First-principles data

With HSE06, we obtain for lithium aluminum telluride (LiAlTe2) [Pna2_1] a calculated smallest direct gap of 3.29 eV.
With HSE06, we obtain for BaB2O3F2 [P31m] a calculated smallest direct gap of 8.77 eV, a crystal density of 4.62 g/cc and a formation energy ΔEcp relative to the most competing phases of 9 meV/atom.
Calculations on TaFe2RbS4 [Cm] with r2SCAN+rVV10 yield a calculated smallest direct gap of 1.09 eV.
Calculations on ZrBaTeO6 [P-6c2] with HSE06 yield a calculated smallest direct gap of 4.35 eV.